amorphous Ga-Zn-O with Ga:Zn = 5:1, O atom (bonded to 3 Ga; 2.46 Å from the defect) at an O vacancy (charge 0; the missing O was bonded to 3 Ga; nearest metals Ga at 1.5 Å, Ga at 1.7 Å, Ga at 2.9 Å, Ga at 3.0 Å and Zn at 3.5 Å)
functional: r²SCAN
remark: not checked against measurements; a learned potential made the glass; with the core hole its sign may differ
initial-state ΔBE(O 1s) vs. the O mean in the defect-free film: 0.47 eV
initial-state contribution to the O 1s binding energy shift, referenced to the same atom with no defect present: -0.12 eV

a-In–Ga–Zn–O with cation ratio In:Ga:Zn = 2:1:3, O atom (bonded to 1 Ga and 3 Zn; 3.59 Å from the defect) at an O vacancy holding two H (charge +2; as one H on metal and a hydroxyl; the missing O was bonded to 3 In and 1 Zn; nearest metals In at 2.1 Å, In at 2.1 Å, Zn at 2.5 Å, In at 2.6 Å and Zn at 3.2 Å)
functional: r²SCAN
remark: not checked against measurements; a learned potential made the glass; without the cell's charged background, about 0.2 eV higher per unit of positive charge; with the core hole its sign may differ
initial-state ΔBE(O 1s) vs. the O mean in the defect-free film: 0.59 eV
initial-state contribution to the O 1s binding energy shift, referenced to the same atom with no defect present: -0.01 eV

amorphous In-Zn-O with In:Zn = 5:1, O atom (bonded to 4 In; 3.00 Å from the defect) at an O vacancy (charge +2; the missing O was bonded to 4 In; nearest metals In at 2.3 Å, In at 2.7 Å, In at 2.7 Å, In at 2.8 Å and In at 3.4 Å)
functional: r²SCAN
remark: not checked against measurements; a learned potential made the glass; without the cell's charged background, about 0.2 eV higher per unit of positive charge; with the core hole its sign may differ
initial-state ΔBE(O 1s) vs. the O mean in the defect-free film: 0.53 eV
initial-state contribution to the O 1s binding energy shift, referenced to the same atom with no defect present: 0.32 eV

amorphous In-Ga-O with In:Ga = 1:2, O atom (bonded to 3 Ga; 2.89 Å from the defect) at an O vacancy holding one H (charge -1; as H on metal; the missing O was bonded to 2 In and 2 Ga; nearest metals In at 1.8 Å, Ga at 2.0 Å, In at 2.1 Å, Ga at 2.5 Å and Ga at 3.7 Å)
functional: r²SCAN
remark: not checked against measurements; a learned potential made the glass; metals trap two of the electrons, and in HSE06 such forms are almost never as stable as charge +1; without the cell's charged background, about 0.2 eV higher per unit of positive charge; with the core hole its sign may differ
initial-state ΔBE(O 1s) vs. the O mean in the defect-free film: 0.14 eV
initial-state contribution to the O 1s binding energy shift, referenced to the same atom with no defect present: -0.07 eV